With ωB97M-V/SMD//B3LYP-D4 with 12 explicit outer waters and a learned potential's vibrations, we obtain for the aqueous conversion of [Hf(H3SiO4)(OH)(H2O)5]²⁺ (capped trigonal prismatic, singlet, ligand bound by 1 O, protonated at O ×3) to [Hf(H3SiO4)(OH)(H2O)6]²⁺ (dodecahedral, singlet, ligand bound by 1 O, protonated at O ×3) (balanced by liquid water; ligand, in any protonation state: silicate) (remark: not checked against measurements; unsure by about 10 kJ/mol) a standard free energy change ΔG° at 25 °C of 15.0 kJ/mol.
With RPBE//rev-vdW-DF2, we obtain for an adsorbate layer of CN on NbSi2(10-12) with Si termination (1.53 nm² of surface per periodic cell) (remark: not checked against measurements) a ΔEf per adsorbate at θ = 0.7 nm⁻² (ref. CH4(g), NH3(g), H2(g)) of 2.49 eV, a ΔEf per adsorbate at θ = 2.6 nm⁻² (ref. CH4(g), NH3(g), H2(g)) of 2.55 eV, a ΔEf per adsorbate at θ = 3.9 nm⁻² (ref. CH4(g), NH3(g), H2(g)) of 2.59 eV, a ΔEf per adsorbate at θ = 5.2 nm⁻² (ref. CH4(g), NH3(g), H2(g)) of 2.70 eV and a ΔEf per adsorbate at θ = 6.5 nm⁻² (ref. CH4(g), NH3(g), H2(g)) of 2.86 eV.
Calculations on an O atom (neighbours Ga at 1.89 Å (which has 4 O), Zn at 2.03 Å (4 O), Ga at 2.15 Å (5 O), In at 2.17 Å (5 O)) in In-Ga-Zn oxide (amorphous, 1:1:4 metal atomic ratio) (defect-free, melt-quenched sample 3) with LAK ΔSCF on r2SCAN geometries (remark: not checked against measurements; a learned potential made the glass) yield an O 1s core-level binding energy shift relative to the O average in the defect-free film of 0.18 eV.
With r2SCAN + T-matrix and Boltzmann transport, we obtain for the Ge_Zn defect in rhombohedral ZnInGaO4 (space group R3m, no. 160) (ordered host, 1×10²⁰ defects per cm³ in charge state +2, excluding free-carrier scattering) (remark: this method missed its lab check on dopants that give free carriers; the defect's scattering is probably a little low; the real, disordered material conducts heat much less well) a mode-averaged phonon-defect scattering rate at 0.5 THz with only the interatomic force constants (IFCs) perturbed of 0.029 ns⁻¹, a mode-averaged phonon-defect scattering rate at 1 THz with only the interatomic force constants (IFCs) perturbed of 0.53 ns⁻¹, a mode-averaged phonon-defect scattering rate at 1.5 THz with only the interatomic force constants (IFCs) perturbed of 3.7 ns⁻¹, a mode-averaged phonon-defect scattering rate at 2 THz with only the interatomic force constants (IFCs) perturbed of 28 ns⁻¹, a mode-averaged phonon-defect scattering rate at 3 THz with only the interatomic force constants (IFCs) perturbed of 42 ns⁻¹ and a mode-averaged phonon-defect scattering rate at 4 THz with only the interatomic force constants (IFCs) perturbed of 62 ns⁻¹.
Calculations on acid hydrolysis of the Ga–Sb bond in the GaSb cluster model Ga(OH)2(H2O)-SbH2 by aqueous H3O⁺ (microsolvated by 3 additional H2O, c(etchant) = 1 mol/L, bond hydrolysis) with r2SCAN-D4/SMD//B3LYP-D4 (remark: this method missed its lab check; includes the metal's uptake of water; the metal may hold too few waters) yield a G_rel of the reactant complex (RC) at 25 °C, with the infinitely separated reactants set to zero of -19.5 kJ/mol, a Gibbs energy of the first transition state relative to the separated reactants (3 H transfers, 25 °C) of 68.6 kJ/mol, a ΔG(separated reactants → intermediate) at 25 °C (bond intact, no new groups on the metal other than aqua ligands) of 32.5 kJ/mol, a Gibbs energy of the second transition state relative to the separated reactants (Ga-O forms and Ga-Sb breaks, 25 °C) of 48.1 kJ/mol and a G_rel of the product complex (25 °C, reference: infinitely separated reactants) of 9.2 kJ/mol.
With r2SCAN-D4//ωB97X-D3(BJ), we obtain for the gas-phase dissociative ionization e⁻ + SiH(NH2) → Si(NH2) + H⁺ + 2 e⁻ (remark: not checked against measurements) a minimum energy thermochemically required for the reaction at 0 K of 16.66 eV.
With r2SCAN molecular dynamics, we obtain for one impact of a neutral 25 eV F atom on bare W(110) (incident along the normal, aimed at a point 0.1 Å from the highest W atom, on a line that passes 0.10 Å from W at the top and 1.48 Å from W 2.1 Å below the top, slab at 0 K, depths below the host's highest atom, negative above it) (remark: the pseudopotentials make the closest collision's repulsion too high; one trajectory, not a mean) an E_kin,slab(t = 0.5 fs) of 0.00 eV, an E_kin,slab(t = 4.3 fs) of 0.00 eV, an E_kin,slab(t = 8 fs) of 0.01 eV, an E_kin,slab(t = 12.7 fs) of 1.07 eV, an E_kin,slab(t = 13.4 fs) of 2.20 eV and an E_kin,slab(t = 18.9 fs) of 7.83 eV.
With r2SCAN-D4//ωB97X-D3(BJ), we obtain for the gas-phase ion-pair formation e⁻ + IrBr3 → IrBr2⁺ + Br⁻ + e⁻ (remark: not checked against measurements; a ground state's spin is unsure) a minimum energy thermochemically required for the reaction at 0 K of 8.38 eV.
Calculations on outward diffusion of H at the Si-terminated tetragonal MoSi2(112) surface (the most weakly bound atom of an adsorbed layer of 9.7 H atoms/nm² (8 per cell), with the others left on the surface, from its most stable site 2.15 to 4.3 Å deep to that up to 2.15 Å deep, no tunneling) with BEEF-vdW + harmonic transition-state theory on rescaled rev-vdW-DF2 geometries and vibrations (remark: not checked against measurements; a lower minimum on the inner side makes the barrier from there higher) yield a decadic logarithm of the 200 °C rate coefficient in s⁻¹ of 11.6, a decadic logarithm of the 300 °C rate coefficient in s⁻¹ of 11.9 and a decadic logarithm of the 400 °C rate coefficient in s⁻¹ of 12.1.
With r2SCAN+rVV10//rev-vdW-DF2, we obtain for AlCpI2 adsorbed on Al/Rh-terminated RhAl(110) (remark: the same calculation in rev-vdW-DF2 missed its lab check on binding energies; some starts fell apart, so it may be short-lived) a G_ads (harmonic), 10 Pa, 200 °C of -2.00 eV, a G_ads (harmonic), 10 Pa, 300 °C of -1.68 eV and a G_ads (harmonic), 10 Pa, 400 °C of -1.37 eV.
In experiments on Si (Fd-3m), the defect level above the valence band is 0.3 eV (for Mo, acceptor). With r²SCAN, we obtain for the Mo_Si defect in Si (most favourable atomic arrangement for each defect charge) (remark: one charge would lose its carrier to a band) an acceptor level (-1/0) above Ev of 0.81 eV, a pressure coefficient of ε(0/-1) − EV of -13 meV/GPa and a pressure coefficient of EC − ε(0/-1) of -5 meV/GPa.
With PBEsol, we obtain for a single Ru atom adsorbed on a pseudomorphic Ni bilayer on Cu(100) (remark: not checked against measurements; the added element's arrangement is assumed) a lowest hopping diffusion barrier of 0.949 eV and an adatom–substrate atom exchange barrier of 0.679 eV.
With transition-state theory on PBE0-D3(BJ), we obtain for the gas-phase reaction AlMe2(OEt) → AlMe2(OH) + C2H4 (remark: not checked against measurements) a log10 of the HPL rate constant k∞ in s⁻¹ at 200 °C of -16.1, a log10 of the HPL rate constant k∞ in s⁻¹ at 300 °C of -10.9 and a log10 of the HPL rate constant k∞ in s⁻¹ at 400 °C of -7.2.
With r2SCAN + Boltzmann transport with a constant mean free path, we obtain for PtBi2 (space group P31m) (r2SCAN structure) (remark: not checked against measurements; without dispersion, so weakly bound layers or chains may lie too far apart) a three-axis-averaged transverse orbital Δρ/ρ(0) at Bℓ = 100 T nm (ℓ the mean free path) of 4.0 %, a three-axis-averaged transverse orbital Δρ/ρ(0) at Bℓ = 1000 T nm (ℓ the mean free path) of 81 %, an orbital contribution to the longitudinal magnetoresistance at Bλ = 100 T nm, averaged over x, y and z of 1.7 % and an orbital contribution to the longitudinal magnetoresistance at Bλ = 1000 T nm, averaged over x, y and z of 33 %.
Calculations on a nearest-neighbor N_O–F_O pair in MgO (most favourable atomic arrangement for each defect charge) with r²SCAN (remark: the pair may not be bound; one charge would lose its carrier to a band; not checked against measurements) yield a double donor level (+1/+2) above Ev of -0.02 eV, a pressure coefficient of ε(+2/+1) − EV of -16 meV/GPa and a pressure coefficient of EC − ε(+2/+1) of 77 meV/GPa.
Calculations on thermal-mode ALD of RuAl, step 1 Ru(CO)5, step 2 AlH(CH3)2, on the Al-terminated RuAl(100) growth surface (doses: 10 Pa for 2 s then 100 Pa for 10 s, with 5 s purges) with a mean-field microkinetic model on optB88-vdW//rev-vdW-DF2 (worse than guessing on published processes) (remark: this model missed its lab check; growth from the precursor alone may be false; the model has no sink for the precursor's carbon, so any that stays limits growth; some by-products' volatility is assumed; unlimited, CVD-like growth from an endless supply of gas, off the film's composition, with solid Al2O3 favoured; the co-reactant alone keeps depositing its own metal) yield a net areal density of Al atoms added per cycle at 400 °C of 200 atoms/nm² and a net areal density of Ru atoms added per cycle at 400 °C of 0.20 atoms/nm².
Calculations on gaseous MoH(CO) (name: carbonylhydridomolybdenum) with ωB97M-V//ωB97X-D3(BJ) (remark: the doublet is spin-contaminated, so the true gap may differ much) yield an electronic energy of the doublet state relative to the sextet state of 0.68 eV.
Calculations on a vacancy of Ge next to interstitial F in zinc-blende SiGe (space group F-43m) (an ordered alloy, in its lowest form at each charge) with HSE06 (remark: the spin is unsure; it may have changed its form; not checked against measurements) yield a formation energy relative to the unstrained crystal at -2% biaxial strain in the (001) plane, most stable orientation, defect charge -1, Fermi energy at the valence band edge of -262 meV.
Calculations on the Mo_Y defect in trigonal YOF with HSE06 yield a nearest-neighbor Mo-O distance (charge state 0) of 2.07 angstrom, an off-center distance of the Mo dopant, charge state 0 of 0.20 angstrom, a nearest-neighbor Mo-O distance (charge state -2) of 2.06 angstrom, an off-center distance of the Mo dopant, charge state -2 of 0.93 angstrom, a nearest-neighbor Mo-O distance (charge state -3) of 2.09 angstrom and an off-center distance of the Mo dopant, charge state -3 of 1.04 angstrom.
Calculations on the reaction O-H* + AlMe2(OiPr) → O-AlMe(OiPr)* + CH4 (AlMe2(OiPr) = isopropoxodimethylaluminium) at a full inhibitor layer of aniline (bound by aniline + OH* → C6H6N* + H2O; 4.5 per nm²) on amorphous Al2O3 surface with an OH density of 7.2 nm⁻² (cell footprint 1.11 nm²) with optB88-vdW//r2SCAN+rVV10 (remark: not checked against measurements; one patch of a glass that a learned potential made; the slab has a lower form) yield an energy of the transition state with respect to the separated reactants of 0.70 eV, a ΔE‡ (from the adsorbed state) of 1.40 eV, a ΔETS, inhibited minus uninhibited surface, each at its best site of 2.52 eV and a reaction energy to the fully separated products, referenced to the separated reactants of -1.20 eV.
Calculations on the dissociation of adsorbed AlF into adsorbed Al and F on Mo(110) with optB88-vdW//rev-vdW-DF2 (remark: the same calculation in rev-vdW-DF2 missed its lab check) yield an activation energy from the adsorbed reactant of 1.13 eV and an Ea,app (from the gas-phase reactant) of -1.36 eV.
With rev-vdW-DF2, we obtain for an interstitial C atom beneath the TaSi2(10-12) surface with Si termination (C coverage of 1.0 atoms/nm², most favorable site 2.15 to 4.3 Å beneath the surface) (remark: this method missed its lab check on pure metals) a C incorporation energy referenced to gaseous CH4 minus 2 H2 (negative means exothermic) of 4.06 eV and an E − E(C on surface) of 2.18 eV.
With r²SCAN, we obtain for Cu dissolved interstitially in a-SiCN:H with 39% H (charge state 0, averaged over the lowest-energy site in each cell) (remark: not checked against measurements; the glass is a bond-switching model) a solution energy relative to bulk Cu of 1.97 eV and a solution energy relative to an isolated Cu atom of -1.93 eV.
Calculations on the reaction AlF* → Al* + F* on Ru(0001) with r2SCAN+rVV10//rev-vdW-DF2 (remark: the same calculation in rev-vdW-DF2 missed its lab check) yield an activation energy from the adsorbed reactant of 1.95 eV and an Ea,app (from the gas-phase reactant) of -1.46 eV.